Within MACE-MPA-0 (machine-learned potential), Nd2AlGaO6 (space group R-3) is found to have an aggregate shear-wave velocity VS of 3.599 km s⁻¹ and an elastic Debye temperature θD of 531.7 K.
P substituting for Si in CrSi2 (space group P6422) (1 in 18) was studied in r2SCAN, where its substitution energy E_sub equals 1.0 eV.
Within r2SCAN+D3(BJ), hexagonal Hg3AsSe3SI (space group P63mc) is found to have a lattice parameter along the a axis of 7.712 Å, a cell length c of 9.897 Å, a density of 6.988 g/cm³, a mean nearest-neighbour distance of 2.528 Å and an average interlayer spacing of 4.948 Å.
Within PW91, Bi substituting for Te (6-fold site) in a sheet of Sb2Te3 (under -0.5% of biaxial strain in its plane, 16.7% Bi) is found to have an electron work function of 4.6 eV.
Within r2SCAN, the (110) facet of orthorhombic FeCo2Pt (space group Pmmm) (t_film = 8.4 Å) is found to have an electron work function of 5.0 eV.
Within PBE, the (100) facet of orthorhombic MoCoSi (space group Pnma) (t_film = 12.1 Å) is found to have a mean nearest-neighbour distance of 2.351 Å, a film thickness measured between the outermost atomic centers of 11.75 Å and a smallest interatomic separation of 2.220 Å.
Within PBEsol, NiAl2 (space group C2/m) is found to have a D(E) averaged from about 0.2 eV below to about 0.2 eV above EF of 0.339 states/eV per atom.
The (0001) facet of hexagonal WSn2 (space group P6222) (t_film = 7.5 Å) was studied in PET-OMAD-S (machine-learned potential), where its surface energy per unit area equals 0.9 J/m².
The Zn_Ga defect in rhombohedral GaSb (space group R3m) (-1.5% biaxial strain in the (111) plane, 1/16 doping) was studied in PBE, where its computed highest occupied to lowest unoccupied eigenvalue gap equals 0.000 eV.
A 2D slab of BiSbTe3 was studied in revPBE, where its VBM depth below vacuum equals 5.1 eV.
The (010) facet of orthorhombic Be3ZnO4 (space group Amm2) (t_film = 17.0 Å) was studied in PBE, where its VBM depth below vacuum equals 6.5 eV.
rhombohedral NiAl (space group R-3m) was studied in PBE, where its enthalpy of formation equals -0.4 eV/atom. In the lab, NiAl (B2, Pm-3m) shows a formation enthalpy of -0.61 eV/atom.